Calculated properties

## rhombohedral VNaSe<sub>2</sub> in R-3m
r2SCAN results
net magnetic moment μ: 0.50 μB per atom

## cubic BiAuNi in F-43m
r2SCAN results
orbital-resolved DOS at E<sub>F</sub> for Ni 3d (eV⁻¹ per Ni atom): 0.54
orbital-resolved DOS at E<sub>F</sub> for Au 5d (eV⁻¹ per Au atom): 0.11
orbital-resolved DOS at E<sub>F</sub> for Bi 6s (eV⁻¹ per Bi atom): 0.023
orbital-resolved DOS at E<sub>F</sub> for Bi 6p (eV⁻¹ per Bi atom): 0.44